Al1 As2 In2 Sb1 (P1), neutral indium vacancy defect (Vac_In) (site 2 of 4), 24-atom supercell by PBEsol -> computed ε(lowest unoccupied) − ε(highest occupied) 0.000 eV
Ge2 Si5 Sn1 (Pmm2) by HSE06 -> computed largest energy gap near the Fermi level 0.865 eV, computed ε(lowest unoccupied) − ε(highest occupied) 0.865 eV
Co4 Ga3 Hf2 (C2/m) by HSE06 -> near-Fermi-level density of states (DOS, window half-width ≈ 0.2 eV) 0.184 states/eV per atom, spin polarization ratio near the Fermi energy 21.33 %, maximum spin magnetic moment on a single atom 1.609 Bohr magnetons
Al4 C4 Nb7 Ti1 (P3m1), germanium-on-carbon substitution (Ge_C) (site 2 of 4), 6.25% Ge doping by r2SCAN -> near-Fermi-level density of states (DOS, window half-width ≈ 0.4 eV) 0.352 states/eV per atom
SrY4Se5 (C2/m), (100) surface, 11.8 Å film by PBEsol -> near-Fermi-level density of states (DOS, window half-width ≈ 0.2 eV) 0.442 states/eV per atom
double perovskite Ca₂FeSbO₆, neutral helium in an interstitial position (Heᵢ), 40-atom supercell by r2SCAN (remark: not the ground state) -> total magnetization of the cell 20 Bohr magnetons, maximum spin magnetic moment on a single atom 4.060 Bohr magnetons
Ca1 Sb2 Zn2(110) surface (Amm2), slab thickness = 12.2 Å by HSE06 (remark: doubtful: the cells may differ in a second way, such as a distortion that only some of them made, so their differences needn't come from the stated change) -> EA 3.54 eV
In1 Ni1 Sb1(110) surface (F4̄3m), slab thickness = 4.4 Å by HSE06 -> computed electronic band gap 0.00 eV